First-principles data

We ran r²SCAN with HSE06 band edges on a zinc vacancy in MgZn$_4$O$_5$ [P3m1] (site 1a at 0 0 0.4) and found that its unpaired electron count at charge 0 is 2, its unpaired electron count at charge -1 is 1 and its unpaired electron count at charge -2 is 0.00. When lithium incorporated on the strontium sublattice in double perovskite Sr$_2$ScSbO$_6$ [P2$_1$/c] is calculated with r²SCAN with HSE06 band edges, the unpaired electron count at charge +1 is 0.00, the unpaired electron count at charge 0 is 1 and the unpaired electron count at charge -1 is 0.00. We ran r²SCAN with HSE06 band edges on N vacancy in Sc2(CN2)3 [R-3c] (remark: further charges may be stable) and found that its unpaired electron count at charge +1 is 0.00, its unpaired electron count at charge 0 is 1 and its unpaired electron count at charge -1 is 2. We ran r²SCAN with HSE06 band edges on silicon incorporated on the boron sublattice in Sr$_2$BN$_2$F [Pnma] and found that its unpaired electron count at charge +1 is 0.00, its unpaired electron count at charge 0 is 1 and its unpaired electron count at charge -1 is 0.00.